Calculated properties

According to ωB97M-V/C-PCM//B3LYP-D4 with no outer waters, the aqueous equilibrium [In(SO4)(H2O)5]⁺ + SO4²⁻ ⇌ [In(SO4)2(H2O)4]⁻ + H2O (ligand, in any protonation state: sulfate) (remark: the same calculation in ωB97M-V/SMD missed its lab check) has a log10 of the complex formation constant at 25 °C of 22.6.

At the rev-vdW-DF2 level, the bond scission of adsorbed CH3CH2CH2C that gives CH3CH2CHC* and H* on cobalt (0001) shows a length of the breaking C-H bond in the transition state of 1.56 Å, a modulus of the imaginary harmonic frequency of the transition structure on a rigid slab of 873 1/cm, a net Bader charge of the adsorbate at the transition state of -0.54 e and a ZPE correction to the forward barrier of -0.14 eV.

According to optB88-vdW//r²SCAN+rVV10, the reaction Ru(dmbd)(CO)3 → Ru(dmbd)(CO)2* + CO (Ru(dmbd)(CO)3 = tricarbonyl(2,3-dimethylbutadiene)ruthenium) on AlN(0001) with every outermost Al atom capped, 75% by NH2 and 25% by NH3 (1.00 nm² supercell) (remark: not checked against measurements; the polar slab has an unscreened field) has an adsorbed-product state energy with respect to the isolated reactants of 0.45 eV, a reaction energy from the separated reactants to the separated products of 0.72 eV, a ΔE, separated reactants → separated products, annealed surface of 0.50 eV and a ΔE_des (gaseous product) of 0.28 eV.

According to PBEsol ΔSCF on r²SCAN+rVV10 geometries, a Mo atom (in Cl4MoO; bonded to O and 4 Cl, and to O of the surface) of reacted MoOCl4 (inserted into a surface Si-O bond) on dried amorphous SiO2, with strained, exposed Si and 1.4 free OH per nm² (coverage 0.69 per nm²) (remark: its lab check passed, but had no case like this; one small patch, and a learned potential made the glass; the surface is metastable, as it has a lower form; its calibration, in a metal, may not carry over; other products may be lower; less sure, as electrons probably drifted into a level that the hole pulls down; functionals disagree widely; less sure for a transition metal in a compound) has a Mo 3d5/2 binding energy (referenced to the vacuum level of the adsorbate-free surface, calibrated to one measured line) of 238.78 eV.

At the CCSD(T)//ωB97X-D3(BJ) level, the gas-phase dissociative ionization e⁻ + nPrCOOH → CH3CH2CHC(O)OH + H⁺ + 2 e⁻ (parent molecule: butyric acid) shows a thermochemical onset at 0 K of 17.61 eV.

At the r²SCAN on r²SCAN+rVV10 geometries level, the reaction Si-O + HF → Si-F + H-O of one molecule with one Si-O bond in amorphous MgSiO3 network (single reaction site chosen for low E_product, 1.62 Å bond, first shell of attacked Si: 4 O, of leaving O: 1 Si and 2 Mg, θ at O = 91° and 170° relative to the bond) (remark: the same calculation in r2SCAN+rVV10 missed its lab check on reaction energies; a learned potential made the glass; other bonds change too; the search is unsure in glasses with a metal; the molecule splits at another bond first) shows a reaction energy relative to the gas-phase molecule and the pristine glass (negative = exothermic) of -1.07 eV.

At the LC-ωPBE-D3(BJ)/SMD//B3LYP-D4 with no outer waters level, the binding of F⁻ to [Cd(H2O)7]²⁺ in water to give [CdF(H2O)5]⁺ and 2 H2O (remark: the same calculation in ωB97M-V/SMD missed its lab check; the method's mean absolute error on like measurements is 8.8 log units) shows a log10 of the complex formation constant at 25 °C of 13.4.

At the ωB97M-V/SMD//B3LYP-D4 with 12 explicit outer waters level, the aqueous equilibrium [Cu(H2O)6]²⁺ + C2H6O7P2²⁻ ⇌ [Cu(C2H6O7P2)(H2O)3] + 3 H2O (ligand, in any protonation state: 1-hydroxyethane-1,1-diphosphonate) (remark: this method missed its lab check; the method's mean absolute error on like measurements is 1.8 log units) shows a log10 of the complex formation constant at 25 °C of 7.8 and a standard Gibbs free energy of reaction at 25 °C of -44.7 kJ mol⁻¹.